First-principles data

Compound & Case & Method & Remark & lg(k$_{upper}$ / s⁻¹) at 300 °C, 100 Pa of N$_{2}$ \\
\hline
gas-phase reaction Co(Me-amd)2 → CoH(Me-amd) + CH3NC(CH3)NCH2 & Me-amd: N,N'-dimethylacetamidinate & transition-state theory on ωB97M(2)//ωB97M-V with Lindemann falloff & the same calculation in ωB97M-V missed its lab check on main-group rates; the saddle lies below the separated products; a ground state's spin is unsure; a bond opens before this saddle, over an unknown barrier & -4.0 \\